rev-vdW-DF2 gives C2H2 adsorbed on the Mo(110) surface precovered with 10.7 × 10^14 O atoms/cm² (lateral cell area: 1.12 nm²) (remark: the layer has a lower arrangement that the search missed) a shortest bond from adsorbate C to surface Mo of 2.15 Å, a C-H bond length within the adsorbate of 1.10 Å and a C-C bond length within the adsorbate of 1.40 Å.